According to r²SCAN, Ba12MgAu6 (Im-3) has a net magnetic moment of 0.0 μB per atom.